| compound | space group | theory | ΔH_f [eV atom⁻¹] |
|---|---|---|---|
| Ba1 O9 Si4 | #12 | DFT (r2SCAN) | -3.09 |
| KGdI4 | P-1 | DFT (r2SCAN) | -1.62 |